At the r2SCAN meta-GGA level, a pair of substitutional titanium (replacing copper) and interstitial hydrogen atoms in copper (Fm-3m) (4.05 Å pair in a 108-site cell, 1 host atom common to both first shells, H–Cu coordination number 6) shows a change in relaxation volume upon pair formation of 0.1 Å3, a max. displacement of a matrix atom of 0.05 Å, a QTAIM atomic charge q(Ti) of 1.39 e, a shortest titanium-copper distance of 2.56 Å, an off-center displacement of Ti of 0.02 Å and a QTAIM atomic charge q(H) of -0.29 e.